DFT results

## ScInSb2Te6, sheet
GGA-PBE results
remark: doubtful
conduction band minimum below the vacuum level: 4.85 eV

## InAl$_7$P$_5$As$_3$ (Cm, monoclinic)
PET-OMAD-S (machine-learned potential) results
cell volume per atom: 21.9 Å^3/atom